Calculated properties

At the r2SCAN level, Zr₂Ru₂SbTe [P4̄m2] shows a density of 8.41 g/cm³, an energy above competing phases of 52 meV/atom, a cohesive energy of 5.54 eV/atom and a states at Fermi level of 0.99 per eV per atom.

According to r2SCAN, YCdInSn [Pmmm] has a density of 7.41 g/cm³, an energy above competing phases of 10 meV/atom, a cohesive energy of 3.20 eV/atom and a states at Fermi level of 0.45 per eV per atom.

According to r2SCAN, BaMo2P2 [I4/mmm] has a density of 6.20 g/cm³, an energy above competing phases of 20 meV/atom, a cohesive energy of 4.79 eV/atom and a states at Fermi level of 0.50 per eV per atom.

At the r2SCAN level, Hg24(B3O6)3(BO3)5 [R3] shows a density of 7.56 g/cm³ and a cohesive energy of 4.07 eV/atom.

According to r2SCAN+rVV10, TlI3 [C2/m] has a density of 5.83 g/cm³, an energy above competing phases of 36 meV/atom and a cohesive energy of 2.03 eV/atom.

At the r2SCAN level, YZrNi₂H₆ [Amm2] shows a density of 5.93 g/cm³, an energy above competing phases of 24 meV/atom, a cohesive energy of 3.83 eV/atom and a states at Fermi level of 0.32 per eV per atom.

At the PBE level, Li₂BC [R3m] shows a density of 1.52 g/cm³, an energy above competing phases of 2 meV/atom, a cohesive energy of 4.62 eV/atom and a states at Fermi level of 0.15 per eV per atom.

At the r2SCAN level, AgO₂ [P4₂/mmc] shows a density of 4.95 g/cm³, an energy above competing phases of 185 meV/atom, a cohesive energy of 2.78 eV/atom and a states at Fermi level of 0.20 per eV per atom.

At the r2SCAN level, Pa2Os3Al9 [Cmcm] shows a density of 9.13 g/cm³, an energy above competing phases of 5 meV/atom, a cohesive energy of 5.51 eV/atom and a states at Fermi level of 0.42 per eV per atom.

At the r2SCAN+rVV10 level, AgLuS₂ [R3m] shows a density of 6.49 g/cm³ and a cohesive energy of 4.97 eV/atom.

At the r2SCAN+rVV10 level, AgAuTe₂ [P3̄m1] shows a density of 9.48 g/cm³, an energy above competing phases of 127 meV/atom, a cohesive energy of 2.95 eV/atom and a states at Fermi level of 0.55 per eV per atom.

At the r2SCAN+rVV10 level, Sr₂MgO₂Cl₂ [I4/mmm] shows a density of 4.06 g/cm³, an energy above competing phases of 23 meV/atom and a cohesive energy of 5.00 eV/atom.